DFT results

## ordered VI0.25Br1.75 [P3m1]
r2SCAN+D3(BJ) results
remark: not the ground state
ΔEf: -1.39 eV atom⁻¹

## Hf3N6Ti2Zr [P-6m2]
DFT (PBEsol) results
ΔEf: -1.81 eV atom⁻¹

## Mg2Zn3STe4 [R3m]
PET-OMAD-S+D3(BJ) (machine-learned potential) results
ΔEf: -0.52 eV atom⁻¹

## AuH5Rb2 [I4mm]
r2SCAN meta-GGA results
ΔEf: -0.21 eV atom⁻¹

## Hf3Se4Te2 [P3m1]
DFT-LDA results
ΔEf: -1.19 eV atom⁻¹

## CoFe2Ni3 [P2/m]
r2SCAN meta-GGA results
ΔEf: -0.09 eV atom⁻¹

## MgZrZnSn [Pmmm]
BLYP results
remark: doubtful: it includes the strain energy of another functional's geometry
ΔEf: -0.22 eV atom⁻¹

## Pb7S5SeTe [R3m]
HSE06 hybrid DFT results
ΔEf: -0.55 eV atom⁻¹